Simulation summary

MnP-type NiSi (011) twin boundary with Al in place of Si, 1.51 solute atoms per nm² | DFT (r2SCAN) (remark: not checked against measurements; the solute's site lies off the boundary plane) | E_seg at the most stable site vs. the same site type in bulk NiSi (negative if bound) 0.07 eV